First-principles data

Crystal	Symmetry	System	Method	Remark	Result
SiO2 on relaxed Si0.75Ge0.25(001)	-	Ge dangling bond (backed by two Si and one Ge) (charge +1; 1.8 Å into the Si0.75Ge0.25 from the interface; nearest its centre are Ge at 0.0 Å, Si at 2.3 Å and Ge at 2.4 Å) in a stack	PBEsol on HSE06 geometries	atoms' shifts narrowly missed their lab check; one small model of the interface; the alloy is an ordered stand-in	defect-induced initial-state Si 2p CLS of a single atom at 3.2 Å from the centre of the defect 0.57 eV; defect-induced initial-state O 1s CLS of a single atom at 3.2 Å from the centre of the defect 0.39 eV; defect-induced initial-state Si 2p CLS of a single atom at 3.6 Å from the centre of the defect 0.36 eV; defect-induced initial-state O 1s CLS of a single atom at 3.7 Å from the centre of the defect 0.24 eV; defect-induced initial-state Si 2p CLS of a single atom at 3.7 Å from the centre of the defect 0.32 eV; defect-induced initial-state Ge 2p CLS of a single atom at 3.8 Å from the centre of the defect 0.35 eV
diffusion of the interstitial C along the coincidence interface of IrAl(110) with Ta-terminated WC-type TaN(0001)	-	matched at 9:16 surface cells, rotated by 5.9°, TaN strained by -0.4% and -4.2%	RPBE	the same calculation in r2SCAN missed its lab check; an idealized interface	defect segregation energy with respect to bulk IrAl (negative = bound) -3.78 eV
Zn_5 on F-terminated TiN(111), F filling every site of the next N layer	-	lowest flat-lying form	r2SCAN+rVV10	an idealized termination	minimum Zn-Zn interatomic distance in the cluster 2.67 angstrom; shortest interatomic distance to F in the surface 3.14 angstrom; Q_Bader of the cluster 0.16 e; net Hirshfeld spin moment of the cluster 0.0 μB; binding energy of the cluster to the surface, relative to the free cluster in the same frozen geometry (positive if bound) 0.71 eV
monoclinic hafnium oxide	P21/c	Sn_Hf-C_O, on the O site with 4 Hf neighbours at a mean 2.20 Å, net spin 2 μB at charge 0 and 1 μB at charge -1, in a metastable form at charge 0	DFT-r2SCAN	one charge is never the lowest (negative U); this method missed its lab check	acceptor ionization energy (1-/0) 1.86 eV; (1-/0) charge transition level below the CBM 2.72 eV
amorphous Ga-Zn oxide (Ga:Zn = 2:1)	-	Ga atom (neighbours O at 1.84, 1.90 and 1.91 Å; H at 1.62 Å; nearest metal Ga at 2.86 Å; 1.62 Å from the defect) at an O vacancy holding one H (charge 0; as H on metal; the missing O was bonded to 2 Ga and 1 Zn; nearest metals Ga at 1.7 Å, Ga at 1.9 Å, Zn at 2.0 Å, Zn at 3.1 Å and Ga at 3.3 Å)	DFT-r2SCAN	not checked against measurements; a learned potential made the glass; it may ionize in a larger cell; this method's Ga and In couplings were 30 to 70% too small in two measured radicals; the isotropic part lacks core polarization; this form is never the stable one in HSE06	⁶⁹Ga isotropic hyperfine coupling constant -98.0 MHz; principal hyperfine parameter Aii(⁶⁹Ga), smallest by absolute value -80.0 MHz; principal ⁶⁹Ga hyperfine coupling constant of intermediate magnitude -106 MHz; largest-magnitude principal value of the ⁶⁹Ga hyperfine tensor -108 MHz
the second transition state in the aqueous cleavage of the Si-O bond of Si-OH at a corner of the cage Si4O6, whose other corners bear H (a cluster model of SiO2) by water	-	3 further explicit waters, in pure water, associative path; at this point: H transfer	ωB97M-V/SMD//B3LYP-D4	-	Wiberg bond index of the Si–O bond to the leaving group 0.72; IAO partial charge of the central Si 1.86 e; IAO-derived partial atomic charge on the O being displaced -0.86 e
initially bare Si(111), with adatoms and rest atoms (2×2), after adsorbing 15.6 Cl per nm²	-	removal of one surface atom as SiCl4(g), 1.53 nm² cell	rev-vdW-DF2//r2SCAN+rVV10	not checked against measurements; a rebuilt layer, which a real surface needn't reach; an upper bound	removal energy at the easiest site found, with any ligands taken from the surface 1.39 eV
β-Si3N4(0001) with 6.0 F and 6.0 NH per nm²	-	etch step (*N)2SiF2 + CHF3(g) → (*N)SiF3 + *N(CHF2) (CHF3 breaking the Si-N back bond; once the site has reacted with 1 HF; the site also has a dative bond to *NH2), 1.50 nm² cell	r2SCAN+rVV10	-	length of the newly formed Si–F bond in the product 1.64 angstrom; length of the newly formed N–C bond in the product 1.45 angstrom
fcc rhodium(111) electrodes sandwiching roughly 10 Å of melt-quenched Ti2ON	-	the lowest in energy of 3 small samples, listed from the bottom up, close-packed rows parallel, the two leads aligned	LDA + Landauer transport	the same calculation in r2SCAN missed its lab check on sharp joins of pure metals; a learned potential made the glass; its magnetic state is unsure	resistance-area product 4.68 fΩ m²; mean reflection coefficient for electrons 91.2 %; conductance per area from the Landauer formula 0.1947 ×10¹⁵ S/m²
amorphous In-Ga-Zn oxide (In:Ga:Zn = 5:1:6)	-	O atom (bonded to 2 In and 2 Zn; 3.22 Å from the defect) at an O vacancy with one H 2.1 Å away (charge -1; as H on metal; the missing O was bonded to 2 In and 2 Zn; the metals nearest to the vacant site are In at 1.4 Å, Zn at 2.2 Å, Zn at 2.6 Å, Zn at 2.7 Å and In at 2.7 Å)	DFT-r2SCAN	such values missed their lab check; a learned potential made the glass; the structure isn't a minimum in HSE06; it may ionize in a larger cell; metals trap two of the electrons, and in HSE06 such forms are almost never as stable as charge +1	C_Q(¹⁷O) 2.61 MHz; EFG asymmetry parameter η 0.62
Si3N4/Al0.25Ga0.75N structure with polar interfaces	-	Ga atom (bonded to 3 N at 1.89 Å; 4.4 Å from the defect's centre; 1.0 Å into the Al0.25Ga0.75N from the interface at the metal face (0001) of Al0.25Ga0.75N) at interstitial H (charge +1; 1.8 Å into the amorphous Si3N4 from the interface at the metal face (0001) of Al0.25Ga0.75N) in a stack	r2SCAN ΔSCF on HSE06 geometries	atoms' shifts narrowly missed their lab check; one small model of the interface; includes a wider rearrangement of the stack; a bond of the stack has broken	shift in the gallium 2p core-electron binding energy from its mean inside the pristine Al0.25Ga0.75N 1.10 eV
Al3 Ni2	P-3m1	Br_i, most stable site, Br takes a site of Ni and pushes that atom out, Br next to 7 Al, host Ni displaced off the lattice sites	DFT-r2SCAN	-	q_Bader(Br) -1.19 e; volume of the Br atom's Bader basin 24.0 Å3